Simulation summary

crystal  symmetry  system  theory  computed smallest direct gap [eV]
K2PbSnCl6  P4/mmm  -  HSE06@PBE  1.920
Be2Na2O3  P2_1/c  +3.38% shear deformation between [001] and [010]  HSE06@PBE  6.179
HgClI  P-4m2  +4.5% shear strain between [100] and [001]  GW (G0W0@PBE)  1.492
PbAl2ZrO6  R32  on the lattice of BaAl2ZrO6  revTPSS  2.994